Formula; Space group; Theory; States at the Fermi level [per eV per atom]
C3Si3Ta2Y4; C2/c; r²SCAN; 0.38
Al3CuSn2Y3; P-62m; r²SCAN; 0.37
FeIrO6Ti; P-31c; r²SCAN+U; 0.31
Li2AuCd2; C2/m; r²SCAN; 0.29
Pd6SiZn2; P-62m; r²SCAN; 0.36
Bi2NiSc6; P-62m; r²SCAN; 0.65
Sc4Hf2Sn3C3; C2/c; r²SCAN; 0.30
CuI6MnRb2; Cm; r²SCAN+U+rVV10; 0.095
GdNi2Si2; I4/mmm; r²SCAN; 0.64
Al2Ir3La; P6/mmm; r²SCAN; 0.58
Tl2SbSe3; C2/m; r²SCAN+rVV10; 0.030
AsSe3Ta3; P63/m; r²SCAN; 0.35